According to HSE06 hybrid DFT, tetragonal Bi3Ca7O2 (space group I4/mmm) (+2.4% biaxial strain in the (001) plane, other dimensions held) has a density of electronic states g(E) within roughly 0.4 eV on either side of the Fermi level of 0.366 states/eV per atom, an energy relative to the unstrained structure of 10.33 meV per atom and a ⟨σ_∥⟩ (tension positive) of 2.503 GPa. At the r2SCAN meta-GGA level, SrAg3Al2 (space group P6/mmm) (-1.5% uniaxial strain along [0001]) (remark: doubtful) shows an energy relative to the unstrained structure of 1.937 meV per atom. At the DFT-LDA level, hexagonal Ni3TiGe2 (space group P63/mmc) shows a density of electronic states g(E) within roughly 0.4 eV on either side of the Fermi level of 0.715 states/eV per atom. At the BEEF-vdW level, Mg2MoO4 (space group C2/c) (remark: doubtful: it includes the strain energy of another functional's geometry) shows a formation energy per atom of -2.14 eV/atom.